orthorhombic ordered Hf0.75Zr0.25Se2 in Pmm2, orthorhombic
functional: SevenNet-0 (machine-learned potential)
G_VRH: 17.19 GPa
E_VRH: 48.68 GPa
Hill-averaged Poisson ratio: 0.416
isotropic aggregate VP: 4.020 km/s
vt (polycrystal): 1.525 km/s
Debye characteristic temperature from elastic data: 179.7 K

Mg3Y2P4 in P-43m
functional: MACE-MPA-0 (machine-learned potential)
G_VRH: 15.14 GPa
E_VRH: 41.93 GPa
elastic stiffness constant C11: 92.86 GPa
elastic stiffness constant C12: 44.20 GPa
elastic stiffness constant C44: 10.92 GPa
Hill-averaged Poisson ratio: 0.384